Computed values

* orthorhombic C3Ir2NPt2Sr4 [Fmmm, no. 69]: optB86b-vdW calculated band gap 0.00 eV